Calculated properties

According to r2SCAN meta-GGA, InMg2CuS4 in Pmn2_1, orthorhombic has a net spin moment of 0.00 μ_B/atom. According to r2SCAN meta-GGA, PdNiO2 in R-3m, rhombohedral (remark: the magnetic order is undecided) has a net spin moment of 0.26 μ_B/atom. At the r2SCAN meta-GGA level, LuFe6Sn6 in P6/mmm shows a net spin moment of 0.00 μ_B/atom. At the HSE06 hybrid DFT level, Sr3Fe3SbSi2O14 in P321 (remark: the magnetic order is undecided) shows a net spin moment of 0.22 μ_B/atom.